Simulation summary

F7GaPb in Imma, no. 74 by DD-r²SCANH with spin-orbit coupling => DD-r2SCANH minimum direct gap minus fundamental gap 0.14 eV
erbium stannate pyrochlore by DD-r²SCANH (remark: 4f levels left out) => DD-r2SCANH minimum direct gap minus fundamental gap 0.00 eV
AlBeN4PZn in P21/c, no. 14 by DD-r²SCANH with spin-orbit coupling => DD-r2SCANH minimum direct gap minus fundamental gap 0.34 eV
Ca3N6Si2Sr2 in C2/m, no. 12 by DD-r²SCANH with spin-orbit coupling => DD-r2SCANH minimum direct gap minus fundamental gap 0.32 eV
CoP3Si3 in Cm, no. 8 by DD-r²SCANH => DD-r2SCANH minimum direct gap minus fundamental gap 0.43 eV
Ba2BiO11PV2 in P21/c, no. 14 by DD-r²SCANH with spin-orbit coupling => DD-r2SCANH minimum direct gap minus fundamental gap 0.01 eV
Au3LuO6 in C2/m, no. 12 by DD-r²SCANH with spin-orbit coupling => DD-r2SCANH minimum direct gap minus fundamental gap 0.05 eV
CsCuSSe2Zr in Cmcm, no. 63 by DD-r²SCANH with spin-orbit coupling => DD-r2SCANH minimum direct gap minus fundamental gap 0.00 eV